Simulation summary

* monoclinic Ga4AlSbAs4 (Cm, no. 8): optB88-vdW energy of mixing from Ga4AlSb5 and Ga4AlAs5 in the Imm2 structure 9.862 meV/atom